Calculations on the (112) surface of MnPt6Zn5 (space group Cmmm) with r2SCAN yield a work function of 4.75 eV. Calculations on orthorhombic NaGe3Te4 (201) (space group Cmmm, No. 65) with r²SCAN+rVV10 yield a work function of 4.79 eV. With r²SCAN+rVV10, we obtain for rhombohedral Ti2AsPo2 (0001) (space group R-3m, No. 166) a work function of 4.56 eV. Calculations on tetragonal Ti4TaGe3 (001) (space group I4/mcm, No. 140) with r2SCAN yield a work function of 3.80 eV. With r2SCAN, we obtain for the (0001) surface of PtB (space group R-3m) a work function of 4.67 eV. With r²SCAN+rVV10, we obtain for orthorhombic Ca11Cu4In9 (110) (space group Cmmm, No. 65) a work function of 2.65 eV. With PBEsol, we obtain for monoclinic Sc3Se2S2 (201) (space group C2/m, No. 12) a work function of 4.21 eV. Calculations on L12-ordered CoPt3 (221) with r2SCAN yield a work function of 5.08 eV. With r²SCAN+rVV10, we obtain for the (10-12) surface of Y2GaSe (space group P63/mmc) a work function of 2.71 eV. With r2SCAN, we obtain for the (310) surface of ZrRh3B (space group Pm-3m) a work function of 4.45 eV. Calculations on tetragonal LuAu2 (110) (space group I4/mmm, No. 139) with r2SCAN yield a work function of 4.06 eV. Calculations on orthorhombic TiPtSi (112) (space group Pnma, No. 62) with r²SCAN+rVV10 yield a work function of 4.70 eV. Calculations on orthorhombic ordered Ba0.5Ca0.5Sn (010) (space group Cmcm, No. 63) with r2SCAN yield a work function of 2.15 eV. Calculations on tetragonal UTaC2 (100) (space group I41/amd, No. 141) with r²SCAN+rVV10 yield a work function of 2.77 eV. Calculations on cubic Nb3Al2C (210) (space group P4132, No. 213) with r2SCAN yield a work function of 4.03 eV. With r²SCAN+rVV10, we obtain for the (210) surface of HfTe4 (space group P4/mcc) a work function of 4.62 eV.